Computed values

compound	symmetry	case	functional	remark	result
strontium cobalt arsenide (SrCo2As2)	#139	-	r2SCAN meta-GGA	-	shear modulus 42 GPa; Young's modulus of elasticity 105 GPa
HfTi5C4	C2/m	-	r2SCAN meta-GGA	-	average interband ε_2 from 800 to 2500 nm 33.7; average C_abs/V of a small sphere in water (λ = 700–1350 nm) 6.1 μm² per μm³; average C_abs/V of a small sphere in water (λ = 400–700 nm) 15.1 μm² per μm³
K2Ti12O25	P1	-	HSE06 hybrid DFT	-	static relative permittivity 30.4
intermetallic La2Rh4Ga3	#64	-	r2SCAN meta-GGA	-	volume per atom 18.2 Å^3/atom
indium tin telluride (InSnTe2)	#166	-	r2SCAN+rVV10	-	Drude plasma frequency for E ∥ a 4.59 eV; b-axis plasma frequency 4.59 eV; unscreened plasma frequency along c 4.91 eV; largest principal value of the plasma frequency tensor 4.91 eV
intermetallic MgPd2	#62	-	r2SCAN meta-GGA	-	r²SCAN fraction of the positive part of CTE(300 K) compensated by modes with γ_i < 0 0.00 %; α_V/3 at room temperature (r2SCAN, full QHA) 14.9 ×10⁻⁶ K⁻¹
Ti2GaSi3	Amm2	-	r2SCAN, from the Fermi surface	-	mean intraband plasma frequency 3.50 eV
thorium aluminum germanide (Th4AlGe)	#97	-	r2SCAN+rVV10	-	volume per atom 27.7 Å^3/atom
barium calcium magnesium phosphide (BaCaMgP2)	#36	temperature: 300, mass of: Ba, mass: 40.1	Boltzmann equation in r2SCAN, with Ba's mass set to 40.1	-	off-diagonal share of the phonon thermal conductivity at room temperature from r2SCAN Boltzmann transport with one atomic species assigned a different mass 5.01 %; Γ_4ph/Γ_total of heat-carrying phonons at room temperature (r2SCAN, BTE, mass of one element changed) 5.8 %; mean free path above which phonons carry half of the heat at room temperature (Boltzmann transport equation, r²SCAN, altered mass for one element) 28.8 nm; lattice thermal conductivity along the a axis at room temperature from the Boltzmann transport equation in r2SCAN with the atomic mass of one element changed 4.60 W/(m K); κ_l,b (300 K, BTE, r2SCAN, mass substitution on one element) 2.65 W/(m K); c-axis lattice thermal conductivity at room temperature from the Boltzmann transport equation in r2SCAN with the atomic mass of one element altered 3.15 W/(m K)
MgCdTeSe	R3m	-	AMSET without the carriers' screening of phonons (r2SCAN's bands fitted to HSE06's, with spin-orbit coupling)	-	hole mobility at 600 K (AMSET) 25 cm²/Vs; AMSET-calculated p-type power factor maximized over carrier concentration at 600 K 5.8 μW/(cm K²); S (AMSET, p = 10¹⁹ cm⁻³, T = 600 K) 326 μV/K; p-type zT_max at 600 K for an assumed κ_lat 0.29; AMSET-calculated p-type mobility at 600 K along the axis with the second-highest mobility 37 cm²/Vs; inverse hole lifetime due to polar phonons in the impurity-free crystal at 600 K 149.7 per ps
(11-1)-oriented Cd2Si2AsP3 surface	#5	-	r2SCAN+rVV10	-	surface energy σ 0.90 J m-2
cesium aluminum chloride (CsAlCl4)	#62	-	HSE06 hybrid DFT	-	computed min. direct gap 6.99 eV; computed band gap with SOC 6.98 eV
scandium zirconium nitride (Sc2ZrN3)	#71	-	r2SCAN+rVV10	-	ΔH_f -2.22 eV atom⁻¹
lanthanum platinum silicide (LaPt2Si2)	#129	(113) surface plane	r2SCAN meta-GGA	-	surface energy σ 1.37 J m-2
KNd(CO3)2	#31	-	PBE0	4f moments left out	net magnetic moment μ 0.00 μB per atom
Ti4ZnGa3	Fmmm	-	phonons alone in r2SCAN, at 300 K	-	electron mean free path λ at room temperature (r2SCAN, with any SOC correction) 5.3 nm; r2SCAN electron-phonon resistivity at room temperature, SOC-corrected where applicable 23.68 μΩ·cm
ScOsGe	P-62m	-	r2SCAN meta-GGA	-	bulk elastic modulus 179 GPa
PdSnS	P213	(110) surface	r2SCAN meta-GGA	-	surface energy σ 0.90 J m-2
calcium silver silicide (CaAgSi2)	#63	-	r2SCAN meta-GGA	-	ΔH_f -0.35 eV atom⁻¹
bismuth palladium telluride (BiPd2Te3)	#156	-	r2SCAN+rVV10	-	ΔH_f -0.33 eV atom⁻¹
yttrium indium sulfide (Y3InS6)	#146	-	r2SCAN meta-GGA	-	lattice contribution to the thermal conductivity along a at room temperature (Boltzmann transport, r2SCAN functional) 2.87 W/(m K); lattice thermal cond. κ_latt ∥ b (T = 300 K, r2SCAN, Boltzmann eq.) 2.87 W/(m K); κ_L along c at room temperature (r2SCAN-BTE) 3.19 W/(m K); κ-weighted median phonon MFP (r2SCAN, BTE, 300 K) 45.9 nm; isotopically pure average lattice thermal conductivity at room temperature (r2SCAN, BTE) 2.98 W/(m K); four-phonon contribution to the total scattering rate of heat-carrying phonons at room temperature (BTE, r2SCAN) 7.0 %
As2S5	Fdd2	-	r2SCAN's bands fitted to HSE06's (with spin-orbit coupling)	-	band-gap energy of the bands employed, from HSE06 with spin-orbit coupling (SOC) 2.97 eV
PrPdH4	Cmcm	-	HSE06 hybrid DFT	4f moments left out	net magnetic moment μ 0.00 μB per atom
Cu2CdSnSeS3	Cm	temperature: 300	r2SCAN meta-GGA	-	maximum directional lattice thermal conductivity at room temperature from the Boltzmann transport equation with r2SCAN 5.86 W/(m K); isotopically pure average lattice thermal conductivity at room temperature (r2SCAN, BTE) 5.49 W/(m K); four-phonon contribution to the total scattering rate of heat-carrying phonons at room temperature (BTE, r2SCAN) 18.4 %; κ-weighted median phonon MFP (r2SCAN, BTE, 300 K) 179.1 nm; lattice contribution to the thermal conductivity along a at room temperature (Boltzmann transport, r2SCAN functional) 5.85 W/(m K); lattice thermal cond. κ_latt ∥ b (T = 300 K, r2SCAN, Boltzmann eq.) 5.60 W/(m K)